Simulation summary

At the vdW-DF-cx level, a B substitutional on C (BC) in Ti2HfCN2 in I4/mmm, #139 (site fraction 1/5) (remark: doubtful: it includes the strain energy of another functional's geometry) shows a substitution energy of 1.15 eV.